- BaScAgS2Se in Cmcm, (110) surface, 11.5 Å film: GGA-PBEsol IP 4.62 eV
- AlGaN2 in P3m1, (11-20) surface, 7.9 Å film: GGA-PBEsol IP 5.74 eV
- InAlSbAs in P3m1, #156, (112̄0)-oriented surface, t_film = 8.6 Å: N12 IP 4.76 eV
- Sr₂ScNbO₆ in P2₁/c, #14, (010)-oriented surface, t_film = 11.4 Å: GGA-PBEsol IP 5.89 eV
- Sn₅Ge₃O₈ in Pmm2, #25, isolated sheet, 1-layer: rev-vdW-DF2 IP 4.94 eV
- CdBiS₂Cl in C2/m, #12, (010)-oriented surface, t_film = 7.9 Å: r2SCAN+D3(BJ) IP 6.40 eV
- Sr₂SnO₄ in Cmce, #64, (110)-oriented surface, t_film = 13.0 Å: WC IP 5.02 eV
- ScInZnSe3 in P21/m, (010) surface, 5.8 Å film: GGA-PBEsol IP 4.58 eV
- Rb4SeTe in R-3m, (11-20) surface, 5.8 Å film: TM IP 3.28 eV
- BaCrS₂ in P4/nmm, #129, (100)-oriented surface, t_film = 4.5 Å: HISS IP 4.22 eV
- SnBr₂ in P3̄m1, #164, isolated sheet, 2L: DFT-LDA IP 6.55 eV
- Cs₂Rb₂HgBi₂ in R3̄m, #166, (112̄0)-oriented surface, t_film = 15.9 Å: r²SCAN IP 2.76 eV
- InGa₂AlO₆ in C2/c, #15, (100)-oriented surface, t_film = 9.3 Å: sX-LDA IP 8.55 eV
- Cd₂Hg₂SSe₃ in P3m1, #156, (112̄0)-oriented surface, t_film = 8.6 Å: DFT-LDA IP 5.96 eV
- SrHOBr in C2/m, #12, (010)-oriented surface, t_film = 10.6 Å: MS1 IP 5.91 eV
- CuZrF₆ in C2/m, #12, (001)-oriented surface, t_film = 8.3 Å: HSE (remark: doubtful) IP 10.62 eV